PdICl [Pc] was studied in rev-vdW-DF2, where its heat of formation equals -0.4 eV atom⁻¹. YRbTe2 [P6_3/mmc] was studied in r2SCAN+rVV10, where its heat of formation equals -1.7 eV atom⁻¹.